Task: estimate the PET-MAD-S 1.6 (machine-learned potential) result for PbSi4C4Sn (space group P3m1).
Answer: bulk modulus B_0 83 GPa